Calculated properties

r2SCAN+U run on Mn5CrO8 (C2/m) finished: vibrational free energy at 50 K = 67 meV per atom, vibrational free energy at 100 K = 66 meV per atom, vibrational free energy at 200 K = 59 meV per atom, vibrational free energy at 298 K = 44 meV per atom, vibrational free energy at 600 K = -37 meV per atom, vibrational free energy at 1000 K = -199 meV per atom
r²SCAN run on K4UO2(PO4)2 (P4_2/nmc) finished: rms vibrational amplitude of potassium along a single axis at T = 298 K = 0.145 Å, rms vibrational amplitude of uranium along a single axis at T = 298 K = 0.073 Å, rms vibrational amplitude of phosphorus along a single axis at T = 298 K = 0.095 Å, rms vibrational amplitude of oxygen along a single axis at T = 298 K = 0.138 Å
r²SCAN run on monoclinic yttrium oxytungstate finished: specific heat cv at 298 K = 0.371 J g⁻¹ K⁻¹
r2SCAN+rVV10 and r2SCAN run on indium sulfide (P6_1) finished: average longitudinal optical (LO) phonon energy = 33 meV
r2SCAN+rVV10 run on Sr2SnSbAs (P2_1/m), at 600 K finished: intragrain lattice thermal conductivity along a for a grain size of 100 nm = 0.58 W m⁻¹ K⁻¹, lattice thermal conductivity along the b axis within a single 100 nm grain = 1.1 W m⁻¹ K⁻¹, c-axis lattice thermal conductivity of a single 100 nm grain = 0.65 W m⁻¹ K⁻¹
r2SCAN+U run on La2CoGaO6 (R-3), at 600 K finished: intragrain lattice thermal conductivity along a for a grain size of 100 nm = 1.7 W m⁻¹ K⁻¹, lattice thermal conductivity along the b axis within a single 100 nm grain = 1.7 W m⁻¹ K⁻¹, c-axis lattice thermal conductivity of a single 100 nm grain = 2.0 W m⁻¹ K⁻¹
r2SCAN+U run on CaSc2VO6 (P1), at 300 K finished: intragrain lattice thermal conductivity along a for a grain size of 100 nm = 4.1 W m⁻¹ K⁻¹, lattice thermal conductivity along the b axis within a single 100 nm grain = 4.0 W m⁻¹ K⁻¹, c-axis lattice thermal conductivity of a single 100 nm grain = 3.9 W m⁻¹ K⁻¹
r²SCAN run on Li4Y3BiSe8 (R-3m) finished: rms vibrational amplitude of lithium along a single axis at T = 298 K = 0.211 Å, rms vibrational amplitude of yttrium along a single axis at T = 298 K = 0.098 Å, rms vibrational amplitude of bismuth along a single axis at T = 298 K = 0.103 Å, rms vibrational amplitude of selenium along a single axis at T = 298 K = 0.099 Å
HSE06 + spin-orbit coupling run on ordered RuAs1.5P0.5 (Pm), p-type carriers finished: highest power factor normalised by the relaxation time at 300 K = 19 ×10¹⁰ W/(m K² s), highest power factor normalised by the relaxation time at 600 K = 60 ×10¹⁰ W/(m K² s), highest power factor normalised by the relaxation time at 900 K = 100 ×10¹⁰ W/(m K² s)
r²SCAN run on Zr3N4 (Pnma), at 600 K finished: κ_lat = 2.9 W m⁻¹ K⁻¹, phonon thermal conductivity of the isotopically pure crystal = 2.9 W m⁻¹ K⁻¹, polycrystalline lattice thermal conductivity (100 nm grain size) = 2.6 W m⁻¹ K⁻¹, lattice thermal diffusivity = 0.94 mm²/s, volumetric specific heat at constant volume = 3.08 MJ/(m³ K), anharmonic phonon linewidth as a percentage of phonon frequency (weighted by heat capacity) = 5.0
r2SCAN + spin-orbit coupling run on Zr3O3N2 (Cm), n-type carriers finished: Seebeck coefficient at 900 K and a carrier concentration of 1e+18 cm⁻³ = -735 uV/K, Seebeck coefficient at 900 K and a carrier concentration of 1e+19 cm⁻³ = -537 uV/K, Seebeck coefficient at 900 K and a carrier concentration of 1e+20 cm⁻³ = -340 uV/K, Seebeck coefficient at 900 K and a carrier concentration of 1e+21 cm⁻³ = -159 uV/K
r2SCAN+U+rVV10 run on AgCoF6 (P-1) finished: vibrational free energy at 50 K = 52 meV per atom, vibrational free energy at 100 K = 50 meV per atom, vibrational free energy at 200 K = 37 meV per atom, vibrational free energy at 298 K = 16 meV per atom, vibrational free energy at 600 K = -88 meV per atom, vibrational free energy at 1000 K = -284 meV per atom
r2SCAN+rVV10 run on ordered Sr3SbAs0.5P0.5 (P2_1/c), at 300 K finished: κ_lat = 0.68 W m⁻¹ K⁻¹, phonon thermal conductivity of the isotopically pure crystal = 0.68 W m⁻¹ K⁻¹, polycrystalline lattice thermal conductivity (100 nm grain size) = 0.61 W m⁻¹ K⁻¹, lattice thermal diffusivity = 0.62 mm²/s, volumetric specific heat at constant volume = 1.09 MJ/(m³ K), anharmonic phonon linewidth as a percentage of phonon frequency (weighted by heat capacity) = 3.6
r2SCAN+rVV10 run on BaAg4Te3 (P4/mmm) finished: calculated Eg^dir (with SOC) = 0.53 eV
r²SCAN run on CrV3Se6 (P-1) finished: net magnetization = 0.90 μ_B/atom
r2SCAN+rVV10 run on SiSeS (Ima2), at 300 K finished: intragrain lattice thermal conductivity along a for a grain size of 100 nm = 9.5 W m⁻¹ K⁻¹, lattice thermal conductivity along the b axis within a single 100 nm grain = 0.49 W m⁻¹ K⁻¹, c-axis lattice thermal conductivity of a single 100 nm grain = 0.56 W m⁻¹ K⁻¹